First-principles data

MnNiP2 [Pmc21]; r2SCAN+rVV10; bulk modulus B0 106 GPa
Pd6PtCu [#225]; r²SCAN; cell volume per atom 14.6 Å³ per atom
Ca5Y3Mn3Ti5O24 [#1]; r2SCAN+U; shear modulus G 78 GPa; E-modulus 204 GPa
Mg2HgSe3 [#115]; HSE06; calculated band gap Eg 1.53 eV
Y15WPt16P16 [#42], no spin; r²SCAN; cell volume per atom 18.7 Å³ per atom
Hf2V2C3 [#12], (201) surface; r²SCAN; surface energy σ 2.45 J/m²
La3Pd2Al9 [Immm]; r²SCAN; cell volume per atom 20.4 Å³ per atom
Sc3Se2S [#71]; PBEsol; bulk modulus B0 94 GPa
Eu (europium) [#67], (001) surface; r2SCAN+rVV10; surface energy σ 0.66 J/m²
Ca3Lu4O9 [#146]; r2SCAN+rVV10; shear modulus G 55 GPa; E-modulus 145 GPa
antiperovskite Sc3InC [Pm-3m], (210) surface; r2SCAN+rVV10; surface energy σ 2.17 J/m²
FePd2Pt5 [#139]; r²SCAN; bulk modulus B0 232 GPa
stishovite (silicon(IV) oxide) [#136], (100) surface; r²SCAN; valence band maximum below the vacuum level 8.93 eV; vs measured: SiO2 (amorphous): ionisation energy = 9.4 eV
InTi8Nb8Sb7O48 [#1]; r2SCANh; formation energy -2.65 eV per atom
LaCu4Zn2 [#62]; r2SCAN+rVV10; cell volume per atom 15.3 Å³ per atom
Gd2MoO6 [C2/c]; r²SCAN; surface V_O formation energy 3.81 eV